DFT results

formula & case & functional & remark & result \\
\hline
Al diffusion along the Σ13 (510)[001] symmetric tilt grain boundary in bcc Mo & - & r²SCAN & this method missed its lab check & migration energy of the substitutional aluminum–molybdenum vacancy complex along [1$\bar{5}$0] 3.25 eV; E$_m$^[001] (Al interstitial/interstitialcy) 1.90 eV \\
Al diffusion along the coincidence interface of Mo(110) with β-Si3N4(0001) & matched at 15:2 surface cells, rotated by 19.5°, Si3N4 strained by 3.6% and 1.5% & RPBE & the same calculation in r2SCAN missed its lab check; an idealized interface & migration energy of the substitutional aluminum–molybdenum vacancy complex along [$\bar{1}$11] 2.61 eV; migration energy of the substitutional aluminum–molybdenum vacancy complex along [1$\bar{1}$2] 2.61 eV; E$_m$^[$\bar{1}$11] (Al interstitial/interstitialcy) 2.74 eV; E$_m$^[1$\bar{1}$2] (Al interstitial/interstitialcy) 2.45 eV \\